DFT results

wurtzite AlN, defect pair of Li on the Al site and Ge on the Al site, charge 0, spin 1/2, about Cs symmetry, nucleus: Al with 4 N at 1.87 to 1.91 Å, 1.89 Å from the atom with the most spin, mean of 2 alike
functional: HSE
e²qQ/h of ²⁷Al: 5.47 MHz
η_EFG: 0.39
Voronoi spin population of the atom: -0.003 electrons
s-orbital spin population in the atom's PAW sphere: -0.003 electrons
l = 1 component of the spin population in the atom's PAW sphere: -0.005 electrons
Nd↑ − Nd↓ in the atom's PAW sphere: 0.003 electrons